Computed values

Q: What does DFT-r2SCAN give for Nb2O6Ti (No. 31)?
A: The formation energy from the elements is -3.0 eV/atom.